DFT results

Calculations on the (10-10) surface of Hf4GaC2 (P63/mmc) with r2SCAN yield a surface energy σ of 2.18 J/m^2.

With r2SCAN, we obtain for the (103) surface of Sr3Ag4Ga4 (Immm) a surface energy σ of 0.83 J/m^2.

With r2SCAN, we obtain for the (21-31) surface of LiCu6 (R-3) a surface energy σ of 1.38 J/m^2.

With r2SCAN, we obtain for the (311) surface of Cs2AgInCl6 double perovskite a surface energy σ of 0.27 J/m^2.

With r2SCAN, we obtain for the (100) surface of Ba6HfO8 (Fm-3m) a surface energy σ of 0.46 J/m^2.

Calculations on the (21-30) surface of Zr6NiGa2 (P-62m) with r2SCAN yield a surface energy σ of 1.84 J/m^2.

With r2SCAN, we obtain for the (100) surface of Cs2MgS2 (Ibam) a surface energy σ of 0.24 J/m^2.

Calculations on the (112) surface of β-TaON with r2SCAN+rVV10 yield a surface energy σ of 1.99 J/m^2.

Calculations on the (211) surface of V6AlGe (Pm-3) with r2SCAN yield a surface energy σ of 2.23 J/m^2.

With r2SCAN, we obtain for the (10-2) surface of Sc5O7 (C2/m) a surface energy σ of 1.15 J/m^2.

With r2SCAN, we obtain for the (221) surface of Hf3Al2 (P42/mnm) a surface energy σ of 2.08 J/m^2.

With PBEsol, we obtain for the (120) surface of Hg5Pb (Pmmn) a surface energy σ of 0.33 J/m^2.